Calculated properties

When free-standing TiO2 in the rutile structure (P42/mnm, (100) slab, thickness = 6 cation layers) (at -2% biaxial strain, bare) is calculated with r2SCAN on r2SCAN+rVV10 geometries (remark: not checked against measurements; these methods wrongly put other TiO2 phases below rutile), the energy relative to the bulk rutile (P42/mnm) phase without strain is 286.5 meV per cation and the energy of the equally strained crystal that it was cut from relative to the bulk rutile (P42/mnm) phase without strain is 29.4 meV per cation.